DFT results

- barium yttrium tungsten oxide Ba₂YWO₆ in R3̄m, no. 166: r2SCAN+U ΔEf -3.2 eV atom⁻¹
- potassium americium niobium chloride KAmNb₆Cl₁₈ in R3, no. 146: r2SCAN+rVV10 ΔEf -1.8 eV atom⁻¹
- rhodium bismuth antimonide RhBiSb in P2₁/c, no. 14: r2SCAN meta-GGA ΔEf -0.3 eV atom⁻¹
- strontium technetium hydride Sr₃TcH₇ in P6₃/mmc, no. 194: r2SCAN meta-GGA ΔEf -0.6 eV atom⁻¹
- C₆H₄N₂O₆ in P2₁/c, no. 14: r2SCAN+rVV10 ΔEf -0.3 eV atom⁻¹
- SrCaCuO₂Br₂ in I4mm, no. 107: r2SCAN+U+rVV10 ΔEf -2.2 eV atom⁻¹
- strontium calcium manganese sulfide SrCaMnS₃ in Pnma, no. 62: r2SCAN meta-GGA ΔEf -2.0 eV atom⁻¹
- BaGa₂TeO₆ in C2/c, no. 15: r2SCAN meta-GGA ΔEf -2.0 eV atom⁻¹
- intermetallic Sr₂CuZn₂ in C2/m, no. 12: r2SCAN meta-GGA ΔEf -0.2 eV atom⁻¹
- intermetallic CrPt₆Ga in P4/mmm, no. 123: r2SCAN meta-GGA ΔEf -0.4 eV atom⁻¹
- Ca3Rh2Cu in P4/mmm: r2SCAN meta-GGA ΔEf -0.2 eV atom⁻¹
- intermetallic La₈RhAu₅ in I4̄, no. 82: r2SCAN meta-GGA ΔEf -0.7 eV atom⁻¹